Compound & Space group & System & Method & Result \\
\hline
La1 O1 Sn1 & No. 129 & (101)-oriented surface, terminated by Sn over O & r²SCAN & outer atoms move out from slab middle (Sn) -0.58 Å \\
C4H6MnO6 & No. 19 & (001)-oriented surface, terminated by H (out of H3O2) over H2O2 (out of H3O2) and MnO & r2SCAN+U+rVV10 & outer atoms move out from slab middle (H) -0.17 Å \\
H12 K2 N6 Sn1 & No. 148 & (11-20)-oriented surface, terminated by H over H, H, N, H, H, 2 N and H & r²SCAN & outer atoms move out from slab middle (H) -0.15 Å \\
Sc2Zr3C4 & C2/m & (101) surface, ending in Sc2Zr3C4 over Sc2Zr3C4 & r²SCAN & outer atoms move out from slab middle (C) -0.07 Å; outer atoms move out from slab middle (Sc) -0.04 Å \\
Ba2 S4 V1 & No. 11 & (001)-oriented surface, terminated by Ba over S & r2SCAN+rVV10 & outer atoms move out from slab middle (Ba) -0.35 Å \\
Bi1 F3 N2 & No. 11 & (001)-oriented surface, terminated by N over N and 2 F & r2SCAN+rVV10 & outer atoms move out from slab middle (N) 0.37 Å \\
K3Os(SO2)(CN)4·H2O & No. 2 & (010)-oriented surface, terminated by ONH over H & r2SCAN+rVV10 & outer atoms move out from slab middle (N) 0.18 Å; outer atoms move out from slab middle (H) 0.07 Å; outer atoms move out from slab middle (O) -0.43 Å \\
EuAuSb & P63/mmc & (10-10) surface, ending in Au (out of AuSb) over Sb (out of AuSb) and 2 Eu & r2SCAN+rVV10 & outer atoms move out from slab middle (Au) -0.47 Å \\
Ca2 Cu6 La1 & No. 191 & (11-21)-oriented surface, terminated by 3 Cu over Ca2La & r²SCAN & outer atoms move out from slab middle (Cu) -0.21 Å \\
Ga1 Sc1 Sr2 Te5 & No. 36 & (100)-oriented surface, terminated by Ga1 Sc1 Sr2 Te5 over Ga1 Sc1 Sr2 Te5 & r2SCAN+rVV10 & outer atoms move out from slab middle (Sr) -0.21 Å; outer atoms move out from slab middle (Sc) -0.61 Å; outer atoms move out from slab middle (Ga) -0.42 Å \\
F6 Ga2 Mn1 & No. 15 & (11-1)-oriented surface, terminated by F (out of GaF4) over Ga, GaF3 (out of GaF4) and F & r2SCAN+U & outer atoms move out from slab middle (F) -0.72 Å \\
B10 Ba2 H2 Na2 O19 & No. 5 & (10-1)-oriented surface, terminated by OH (out of BOH) over O, BaBO2, B, B (out of BOH) and BO2 & r²SCAN & outer atoms move out from slab middle (H) -0.09 Å; outer atoms move out from slab middle (O) -0.02 Å \\
B1 Pt6 & No. 15 & (001)-oriented surface, terminated by 3 Pt over B & r²SCAN & outer atoms move out from slab middle (Pt) 0.03 Å \\
C18H32MnN2O8P2 & No. 2 & (010)-oriented surface, terminated by H over H, CH (out of CH2O), 2 H (out of C2H3), H, C2H (out of C2H3), CO, HO (out of CH2O), H, P and 2 H & r2SCAN+rVV10 & outer atoms move out from slab middle (H) 0.14 Å \\
C40 VSi2 & No. 180 & (10-10)-oriented surface, terminated by half a plane of V over 2 Si & r²SCAN & outer atoms move out from slab middle (V) -0.17 Å \\
As1 S2 Sb2 & No. 12 & (100)-oriented surface, terminated by Sb over S and AsS & r2SCAN+rVV10 & outer atoms move out from slab middle (Sb) -0.47 Å \\
Sn2WO5 & P21/c & (110) surface, ending in SnO over O, half a plane of Sn2O2 and SnWO & r2SCAN+rVV10 & outer atoms move out from slab middle (O) -0.10 Å; outer atoms move out from slab middle (Sn) -0.12 Å \\
C2 N1 Zr8 & No. 12 & (110)-oriented surface, terminated by half a plane of N over Zr & r²SCAN & outer atoms move out from slab middle (N) -0.74 Å \\
Al2Te2Se & Imm2 & (130) surface, ending in Al over Te & r2SCAN+rVV10 & outer atoms move out from slab middle (Al) -2.06 Å \\
C14 Laves phase Mg2Cu3Si & - & (10-11)-oriented surface, terminated by half a plane of Si over MgCu & r²SCAN & outer atoms move out from slab middle (Si) -0.16 Å \\
SrSnF6 & Fm-3m & (110) surface, ending in 2 F over SrSnF2 & r²SCAN & outer atoms move out from slab middle (F) -0.08 Å \\
damiaoite (PtIn2) & - & (100)-oriented surface, terminated by half a plane of In over Pt & r²SCAN & outer atoms move out from slab middle (In) -0.22 Å \\
Ba2 Fe1 O6 Ta1 & No. 225 & (111)-oriented surface, terminated by half a plane of Fe over BaO3 & r2SCAN+U & outer atoms move out from slab middle (Fe) -0.48 Å \\
orthorhombic VIr & - & (110)-oriented surface, terminated by V over Ir & r²SCAN & outer atoms move out from slab middle (V) -0.07 Å \\